DFT results

| Formula | Space group | System | Method | Result |
|---|---|---|---|---|
| BaGaAlTe4 | P4/nbm | antisite Te on the Al sublattice, in the growth that favours it most | r2SCAN+rVV10 with HSE06 band edges | energy of formation for net charge +3 with the electron chemical potential at the VBM 1.23 eV; energy of formation for net charge +1 with the electron chemical potential at the VBM 0.52 eV; energy of formation for net charge -1 with the electron chemical potential at the VBM 2.94 eV |
| ZnGa2O4 | Imma | Ga vacancy, site 4e at 0 0.25 0.63, in the growth that favours it most | r2SCAN with HSE06 band edges | energy of formation for net charge +3 with the electron chemical potential at the VBM 2.96 eV; energy of formation for net charge +1 with the electron chemical potential at the VBM 4.14 eV; energy of formation for net charge -2 with the electron chemical potential at the VBM 8.06 eV; energy of formation for net charge -3 with the electron chemical potential at the VBM 10.02 eV |